Q: What does revTPSS give for $\mathrm{Hf_{Bi}}$ (next to 2 Se and 4 Te) in Bi$_2$Sb$_4$Se$_2$Te$_7$ (space group P1) (1 in 4)?
A: The calculated widest gap near the Fermi level is 0.392 eV and the calculated gap between filled and empty levels is 0.000 eV.